hybrid DFT (HSE06) gives the (110) surface of ScInN2 in P4/mmm (6.9 Å film) a computed E_g of 0.48 eV.
DFT (r2SCAN) predicts that rhombohedral AlMnBi2O6 in R3, rhombohedral has a computed E_g of 0.00 eV.
HSEsol predicts that monoclinic Ga3AlN4 in Cm, monoclinic has a computed E_g of 3.73 eV. In experiments on Al0.25Ga0.75N (alloy, amorphous), the optical gap is 4.1 eV (film, from transmission cutoff near 300 nm, UV-visible transmission).
DFT (LDA) gives orthorhombic Sn8CdAu(010) surface in C222, orthorhombic (11.8 Å thin film) a computed E_g of 0.00 eV.
r2SCANh predicts that monoclinic GaInO3(100) surface (12.7 Å thin film) has a computed E_g of 3.30 eV. Measurements on bulk GaInO3 (β-Ga2O3 type, C2/m) find a band gap of 3.3 eV (approximate).
DFT (PBEsol) gives trigonal Zn2MgS3(11-20) surface in P3m1, trigonal (3.9 Å thin film) a computed E_g of 2.90 eV.
PBE+D3(BJ) predicts that monoclinic MoW3S6Te2 in Pm, monoclinic has a computed E_g of 0.51 eV.
HSE06@PBE predicts that an ultrathin sheet of monoclinic BeSnS2 in Cm, monoclinic (layer count 4) has a computed E_g of 1.94 eV.